DFT results

| crystal | space group | system | theory | distance between Bi and its nearest neighbor Te in the 0 charge state [angstrom] | displacement of Bi from the lattice site in charge state 0 [angstrom] |
|---|---|---|---|---|---|
| α-arsenic telluride | #12 | Bi_As, Wyckoff letter i, multiplicity 4, bonded to 3 Te, mean bond length 2.67 Å | r2SCAN+rVV10 | 2.89 | 0.34 |